| Crystal | Space group | Case | Method | Substitutional energy [eV] |
|---|---|---|---|---|
| Co2Al5 | No. 194 | Al-site In (next to 10 Al and 3 Co), 1 in every 20 substituted | r2SCAN | 0.97 |